FeNiRuAl in F-43m by r2SCAN => Fe-3d N(EF) per eV per Fe atom 0.76, Ni-3d N(EF) per eV per Ni atom 0.81, Ru-4d N(EF) per eV per Ru atom 0.32, Al-3p N(EF) per eV per Al atom 0.19
tetragonal Sc2PdPt9 intermetallic in No. 123 by r2SCAN => Sc-3d N(EF) per eV per Sc atom 0.23, Pd-4d N(EF) per eV per Pd atom 0.88, Pt-5d N(EF) per eV per Pt atom 0.97
orthorhombic CaIrCu intermetallic in No. 74 by r2SCAN => Ca-3d N(EF) per eV per Ca atom 0.28, Ir-5d N(EF) per eV per Ir atom 0.81, Cu-3d N(EF) per eV per Cu atom 0.14
tetragonal TiCrCu4Al2 intermetallic in No. 123 by r2SCAN => Ti-3d N(EF) per eV per Ti atom 0.77, Cr-3d N(EF) per eV per Cr atom 0.61, Cu-3d N(EF) per eV per Cu atom 0.090, Al-3p N(EF) per eV per Al atom 0.29